formula  symmetry  system  functional  result  experimental value
In5Al2Sb7  P1  -  DFT (r2SCAN)  lattice constant a 6.442 angstrom; b-axis lattice constant 7.884 angstrom; unit-cell parameter c 10.18 angstrom  -
Pb3O4  Pbam  -  DFT (r2SCAN)  lattice constant a 6.908 angstrom; b-axis lattice constant 9.963 angstrom; unit-cell parameter c 3.455 angstrom; ρ 9.574 g/cc; mean nearest-neighbour (NN) spacing 2.234 angstrom; mean separation ⟨d⟩ between lead and its 6 closest neighbors 2.474 angstrom  Pb3O4 (minium, P42/mbc): density = 9100 kg/m³, or 9.1 g/cm³
Sr3Zn2Sn2  C2/m  point defect Y(Sr) (12-fold site), on 1 of 15 sublattice sites  DFT (r2SCAN)  lattice constant a 6.655 angstrom; b-axis lattice constant 19.29 angstrom; unit-cell parameter c 4.589 angstrom; average distance from the dopant site to its 12 nearest neighbors 3.469 angstrom; ΔV/V (per-atom volumes) -1.601 %  -
Mn3Sb2  R-3m  -  DFT (PBEsol)  lattice constant a 5.307 angstrom; unit-cell parameter c 19.67 angstrom; ρ 8.480 g/cc; mean nearest-neighbour (NN) spacing 2.584 angstrom; minimum interatomic distance 2.548 angstrom  -
HgAt2  P4_2/nmc  point defect In(Hg), on 1 of 8 sublattice sites  r2SCAN+D3(BJ)  lattice constant a 4.601 angstrom; unit-cell parameter c 12.53 angstrom; average distance from the dopant site to its 4 nearest neighbors 2.930 angstrom; ΔV/V (per-atom volumes) 1.030 %  -
Nb5Ni4P4  P-1  point defect Au(Ni), on 1 of 8 sublattice sites  DFT (r2SCAN)  lattice constant a 3.536 angstrom; b-axis lattice constant 7.349 angstrom; unit-cell parameter c 7.256 angstrom; average distance from the dopant site to its 3 nearest neighbors 2.413 angstrom; ΔV/V (per-atom volumes) 2.570 %  -
PtCu6Zn  P4/mmm  point defect Hg(Zn), on 1 of 4 sublattice sites  DFT (r2SCAN)  lattice constant a 5.190 angstrom; unit-cell parameter c 3.693 angstrom; average distance from the dopant site to its 12 nearest neighbors 2.650 angstrom; ΔV/V (per-atom volumes) 1.806 %  -
Cs2Au2SnS4  C2/c  -  hybrid DFT (HSE06)  lattice constant a 6.210 angstrom; b-axis lattice constant 25.63 angstrom; unit-cell parameter c 7.998 angstrom  -
Fe5Pt4Pd  P4/mmm  -  DFT (PBEsol)  lattice constant a 2.686 angstrom; unit-cell parameter c 18.55 angstrom; ρ 14.47 g/cc; mean nearest-neighbour (NN) spacing 2.654 angstrom; minimum interatomic distance 2.650 angstrom  -
Mn3Al8CdSi  Cm  intermediate pair  DFT (r2SCAN)  lattice constant a 12.94 angstrom; b-axis lattice constant 7.626 angstrom; unit-cell parameter c 7.774 angstrom; closest separation of the Cd atom pair 3.999 angstrom  -
VPd3  P6_3/mmc  -  DFT (r2SCAN)  lattice constant a 5.473 angstrom; unit-cell parameter c 4.457 angstrom; ρ 10.63 g/cc; mean nearest-neighbour (NN) spacing 2.703 angstrom; minimum interatomic distance 2.697 angstrom  -
ScZr3In3  -  (0001) slab, thickness: approx. 12 Å, indexing: ordered cell  DFT (PBEsol)  lattice constant a 8.520 angstrom; mean nearest-neighbour (NN) spacing 2.997 angstrom; distance between the outermost atomic planes 9.988 angstrom  -
La2Au4Ga3Si  C222  point defect Cu(Au) (site 1 of 3), on 1 of 12 sublattice sites  DFT (r2SCAN)  lattice constant a 6.295 angstrom; b-axis lattice constant 6.300 angstrom; unit-cell parameter c 10.28 angstrom; average distance from the dopant site to its 4 nearest neighbors 2.505 angstrom; ΔV/V (per-atom volumes) -0.940 %  -
alpha-lithium oxide  -  point defect Pd(Li), on 1 of 32 sublattice sites  DFT (r2SCAN)  lattice constant a 4.629 angstrom; average distance from the dopant site to its 4 nearest neighbors 2.229 angstrom; ΔV/V (per-atom volumes) 3.715 %  -
K4Ta3BiO12  Im-3m  -  DFT (r2SCAN)  lattice constant a 8.057 angstrom  -
3R-cuprous aluminate  -  point defect Pd(Al), on 1 of 13 sublattice sites  DFT (r2SCAN)  lattice constant a 2.870 angstrom; unit-cell parameter c 16.96 angstrom; average distance from the dopant site to its 6 nearest neighbors 2.089 angstrom; ΔV/V (per-atom volumes) 1.857 %  -
V3Mo  Fm-3m  point defect Ti(Mo), on 1 of 8 sublattice sites  DFT (r2SCAN)  lattice constant a 6.046 angstrom; average distance from the dopant site to its 8 nearest neighbors 2.647 angstrom; ΔV/V (per-atom volumes) 0.321 %  -
La2BiO2  I4/mmm  Cl substituting for O, 1 in 10  DFT (r2SCAN)  lattice constant a 4.141 angstrom; unit-cell parameter c 14.09 angstrom; average distance from the dopant site to its 4 nearest neighbors 2.724 angstrom; ΔV/V (per-atom volumes) 2.149 %  -
CaPdCuGa2  I-4m2  -  DFT (r2SCAN)  lattice constant a 4.298 angstrom; unit-cell parameter c 9.958 angstrom; ρ 6.310 g/cc; mean nearest-neighbour (NN) spacing 2.633 angstrom; minimum interatomic distance 2.469 angstrom  -
In3GaAl3N7  R3m  -  DFT (r2SCAN)  lattice constant a 3.284 angstrom; unit-cell parameter c 57.12 angstrom  -
NbSi3C4  Pm  -  DFT (r2SCAN)  lattice constant a 5.522 angstrom; b-axis lattice constant 3.123 angstrom; unit-cell parameter c 10.48 angstrom  -
stannite copper cadmium germanium selenide  I-42m  point defect Au(Cu), x_Au = 25%  DFT (PBEsol)  lattice constant a 5.786 angstrom; unit-cell parameter c 11.14 angstrom; average distance from the dopant site to its 4 nearest neighbors 2.553 angstrom; ΔV/V (per-atom volumes) 3.062 %  -
Sc3InS  R-3m  Zn substituting for In, 1 in 7  DFT (r2SCAN)  lattice constant a 6.788 angstrom; unit-cell parameter c 8.313 angstrom; average distance from the dopant site to its 12 nearest neighbors 3.359 angstrom; ΔV/V (per-atom volumes) -0.314 %  -
WPd12Sn3  P4/mmm  point defect Pt(Pd) (site 3 of 5), x_Pt = 8.33%  DFT (r2SCAN)  lattice constant a 3.964 angstrom; unit-cell parameter c 16.05 angstrom; average distance from the dopant site to its 12 nearest neighbors 2.847 angstrom; ΔV/V (per-atom volumes) 0.156 %  -
alpha-lead dioxide  Pbcn  point defect Gd(Pb), on 1 of 8 sublattice sites  DFT (PBEsol)  lattice constant a 5.153 angstrom; b-axis lattice constant 5.863 angstrom; unit-cell parameter c 5.486 angstrom; average distance from the dopant site to its 6 nearest neighbors 2.273 angstrom; ΔV/V (per-atom volumes) 0.622 %  -
ordered Sc0.25In0.375Ga0.375N  Cm  -  DFT (r2SCAN)  lattice constant a 12.32 angstrom; b-axis lattice constant 3.397 angstrom; unit-cell parameter c 11.83 angstrom  -
B4P2AsSb  Pmm2  point defect Ge(B) (next to 2 P and 2 Sb), on 1 of 16 sublattice sites  DFT (r2SCAN)  lattice constant a 3.393 angstrom; b-axis lattice constant 6.862 angstrom; unit-cell parameter c 4.836 angstrom; average distance from the dopant site to its 4 nearest neighbors 2.370 angstrom; ΔV/V (per-atom volumes) 3.425 %  -
URh2B2C  I4/mmm  point defect La(U), x_La = 11.1%  DFT (PBEsol)  lattice constant a 3.738 angstrom; unit-cell parameter c 10.27 angstrom; average distance from the dopant site to its 4 nearest neighbors 2.802 angstrom; ΔV/V (per-atom volumes) 0.720 %  -
bridgmanite (MgSiO3)  Pnma  C substituting for O (4-fold site), 1 in 24  hybrid DFT (HSE06)  lattice constant a 4.935 angstrom; b-axis lattice constant 6.973 angstrom; unit-cell parameter c 4.779 angstrom; average distance from the dopant site to its 4 nearest neighbors 2.043 angstrom; ΔV/V (per-atom volumes) 1.733 %  -
Co9AgCu2  C2/m  point defect Pt(Cu), on 1 of 8 sublattice sites  DFT (r2SCAN)  lattice constant a 5.115 angstrom; b-axis lattice constant 5.118 angstrom; unit-cell parameter c 10.98 angstrom; average distance from the dopant site to its 12 nearest neighbors 2.573 angstrom; ΔV/V (per-atom volumes) 0.414 %  -
Mg2ZrO4  C2/m  -  DFT (r2SCAN)  lattice constant a 10.93 angstrom; b-axis lattice constant 3.335 angstrom; unit-cell parameter c 5.146 angstrom; ρ 3.757 g/cc; mean nearest-neighbour (NN) spacing 1.982 angstrom; mean separation ⟨d⟩ between zirconium and its 6 closest neighbors 2.120 angstrom  -
Ti4AuGaC2  P-6m2  -  DFT (r2SCAN)  lattice constant a 3.064 angstrom; unit-cell parameter c 13.50 angstrom; ρ 7.296 g/cc; mean nearest-neighbour (NN) spacing 2.293 angstrom; minimum interatomic distance 2.110 angstrom  -